* underdense amorphous InGaZnO4 of density 4.75 g/cm³, O atom (neighbours Ga at 1.87 Å (which has 4 O), In at 2.11 Å (4 O), In at 2.12 Å (5 O); 3.29 Å from the defect) at an O vacancy (charge 0; the missing O was bonded to 3 In and 1 Ga; nearest metals In at 1.6 Å, In at 2.2 Å, In at 2.5 Å, Ga at 2.6 Å and Zn at 3.4 Å), smeared by 1 eV, energy axis anchored to the peak position measured for ZnO: r²SCAN with half a core hole (remark: not checked against measurements; a learned potential made the glass) oxygen K-edge photoabsorption cross section at peak 1 of 2 1.26 Mb, σ_peak (O K-edge, 2nd of 2 peaks) 0.69 Mb